- a-InGaZnO4 obtained at a quenching rate of 270 K ps⁻¹, Zn atom (bonded to 4 O at 1.87 to 2.09 Å), defect-free, melt-quenched sample 4: LAK on r2SCAN geometries (remark: such values missed their lab check; a learned potential made the glass) zinc-67 quadrupolar coupling C_Q 35.0 MHz